Simulation summary

Crystal	Space group	Theory	Remark	Conduction-band effective mass [m_e]
MgZn₃Se₂Te₂	C2, #5	DFT-PBEsol	-	0.11
Cs₂H₂SSe	Pm, #6	rSCAN	-	0.40
cesium iridium sulfide CsIrS₂	P-3m1, #164	r2SCAN+SOC	-	0.62
P₂S₃ (diphosphorus trisulfide)	Pnma, #62	rVV10	-	0.36
Ge₄Sn₂SeTe₅	P3m1, #156	DFT-r2SCAN	doubtful	0.24
BaSrTe2	R3m	DFT (LDA)	-	0.50
HfPt₂S₄Se₂	P-3m1, #164	rev-vdW-DF2	-	0.58
Mg3Zn2CdCl6	C2/m	DFT-PBEsol	doubtful: it relaxed to a cell whose proportions differ from the given one's by over 8%	0.14
Na3As	Pm-3m	r2SCAN+SOC	-	0.20
CaZnAsF	P4/nmm, #129	PBEsol+D3(BJ)	-	0.23
ZnSnO₃ (zinc tin trioxide)	Amm2, #38	TASK	-	0.32
RbK3Ag4Se4	I4mm	DFT-PBEsol	-	0.11
BeCdZn₄S₂TeSe₃	P1, #1	DFT-PBEsol	-	0.13
intermetallic LiScNiPb	F-43m, #216	DFT-PBEsol	doubtful	1.15
ordered Ga₀.₅Al₀.₅Sb	P2₁/m, #11	r2SCAN-L	-	0.20
lithium strontium thallium chloride LiSrTlCl₆	P312, #149	DFT (LDA)	-	0.54
potassium gold sulfide KAuS₂	P4/mbm, #127	TASK	-	0.78
cesium rubidium lithium arsenide CsRbLi₄As₂	Pmm2, #25	DFT-PBEsol	-	0.21
Al₇As₂Sb₅	R3m, #160	DFT-r2SCAN	-	0.14
BSeF	R3m	r2SCAN+rVV10	-	0.38
Cd₃MgS₂Se₂	P3m1, #156	GLLB-SC	-	0.17
SrCaI₃Br	C2/m, #12	rVV10	doubtful	0.68
Cd₃Zn₃SeTe₅	P3m1, #156	MGGAC	-	0.23
ordered Sn₀.₁Ge₀.₃Si₀.₆	R3m, #160	DFT-HSE06	-	0.27
tetragonal lanthanum fluoroselenide	-	r2SCAN+D3(BJ)	-	0.46
Ga7N3SbAs3	R3	DFT-PBEsol	doubtful: the gap is so narrow that the bands may be inverted	0.03
ordered Mg₀.₆Zn₀.₄O	R-3m, #166	MS0	-	0.31
SnGe₂SiO₈	Cmmm, #65	DFT-r2SCAN	-	0.28
K₅AuO₂S	P4/mmm, #123	mBJ	-	1.18
In₃Al₂Ga₂SbAs₆	Cm, #8	DFT-HSE06	-	0.06
W₃MoSe₄Te₄	Pmm2, #25	DFT-HSE06	doubtful	0.47
Pb2Zn2Se3Te	C2	DFT-PBEsol	-	0.43